Computed values

monoclinic La2CoMnO6, at 300 K; r2SCAN+U; median free path ℓ of the phonons that carry heat 39 nm; median speed of heat-carrying phonons 3.0 km/s; median τ_ph (heat carriers) 12 ps
Ag2ZnSnTeS3 [Cm], at 300 K; r2SCAN+rVV10; median free path ℓ of the phonons that carry heat 5.7 nm; median speed of heat-carrying phonons 1.5 km/s; median τ_ph (heat carriers) 3.6 ps
K2CaZrSe4 [P2/m], at 300 K; r2SCAN+rVV10; median free path ℓ of the phonons that carry heat 13 nm; median speed of heat-carrying phonons 2.0 km/s; median τ_ph (heat carriers) 6.5 ps
Ca4NF5 [Immm], at 600 K; DFT-r2SCAN; median free path ℓ of the phonons that carry heat 3.8 nm; median speed of heat-carrying phonons 3.1 km/s; median τ_ph (heat carriers) 1.3 ps
Ce3ZnAlS7 [P6_3], at 300 K; DFT-r2SCAN; median free path ℓ of the phonons that carry heat 31 nm; median speed of heat-carrying phonons 2.3 km/s; median τ_ph (heat carriers) 12 ps
ZnAlCr4S8 [F-43m], at 600 K; DFT-r2SCAN; median free path ℓ of the phonons that carry heat 65 nm; median speed of heat-carrying phonons 3.4 km/s; median τ_ph (heat carriers) 17 ps
K4ZrTe4 [P4_2/nmc], at 300 K; r2SCAN+rVV10; median free path ℓ of the phonons that carry heat 21 nm; median speed of heat-carrying phonons 1.1 km/s; median τ_ph (heat carriers) 14 ps
Cu2MoSe4 [P-42m], at 300 K; r2SCAN+rVV10; median free path ℓ of the phonons that carry heat 46 nm; median speed of heat-carrying phonons 1.8 km/s; median τ_ph (heat carriers) 21 ps
CoPtIrO6 [P-31c], at 300 K; r2SCAN+U; median free path ℓ of the phonons that carry heat 31 nm; median speed of heat-carrying phonons 2.5 km/s; median τ_ph (heat carriers) 12 ps
Al2TeS2 [I4_1md], at 600 K; r2SCAN+rVV10; median free path ℓ of the phonons that carry heat 69 nm; median speed of heat-carrying phonons 2.3 km/s; median τ_ph (heat carriers) 27 ps
YbCl2 [Pbca], at 300 K; DFT-r2SCAN; median free path ℓ of the phonons that carry heat 20 nm; median speed of heat-carrying phonons 1.7 km/s; median τ_ph (heat carriers) 12 ps
BaMnTeO6 [P312], at 600 K; r2SCAN+U; median free path ℓ of the phonons that carry heat 11 nm; median speed of heat-carrying phonons 2.6 km/s; median τ_ph (heat carriers) 5.0 ps